1. Si at the Σ5 symmetric tilt grain boundary on the (310) plane with [001] tilt axis in fcc Al, substituting for Al 3.0 Å from the boundary plane, one solute atom per 1.01 nm²: DFT (r2SCAN) (remark: this method missed its lab check) solute segregation energy, referenced to a substitutional site in bulk Al (negative values favour segregation) -0.06 eV